Calculated properties

cubic Ba2O6TaTl (space group #225), +0.8% uniaxial strain along [001]
functional: DFT (PBEsol)
min. optical phonon freq. at Γ (imag. as negative): -116.0 1/cm

BeCuP (space group F-43m)
functional: DFT (PBEsol)
min. optical phonon freq. at Γ (imag. as negative): 228.4 1/cm
mean clamped-ion dielectric constant: 16.00
average lattice thermal conductivity at 300 K: 4.721 W m-1 K-1
average lattice thermal conductivity of the isotopically pure crystal at 300 K: 4.747 W m-1 K-1
n_avg (long-wavelength limit, mean over directions): 4.000
Δn (ne − no): 0.000

rhombohedral In2N5Sc2Y (space group #166)
functional: r2SCAN meta-GGA
min. optical phonon freq. at Γ (imag. as negative): 81.37 1/cm
average lattice thermal conductivity at 300 K: 9.700 W m-1 K-1
κL (⊥ c, 300 K): 11.20 W m-1 K-1
κL along the c axis at 300 K: 6.698 W m-1 K-1
average lattice thermal conductivity of the isotopically pure crystal at 300 K: 9.708 W m-1 K-1

cubic SnTe4Zn3 (space group #215)
functional: r2SCAN meta-GGA
min. optical phonon freq. at Γ (imag. as negative): 34.00 1/cm

cubic Ag3Pt (space group #221), +3% uniaxial strain along [111], other dimensions held
functional: DFT (PBEsol)
min. optical phonon freq. at Γ (imag. as negative): 105.9 1/cm

monoclinic ordered InP0.4As0.6 (space group #8), at 1.5 GPa
functional: GFN1-xTB (tight binding)
min. optical phonon freq. at Γ (imag. as negative): 17.41 1/cm

rhombohedral CN5Zr6 (space group #155)
functional: PET-OMat-S (machine-learned potential)
min. optical phonon freq. at Γ (imag. as negative): 127.0 1/cm

δ1-MoN, +0.75% shear strain between [1-100] and [11-20]
functional: PET-MAD-S 1.6 (machine-learned potential)
min. optical phonon freq. at Γ (imag. as negative): 304.5 1/cm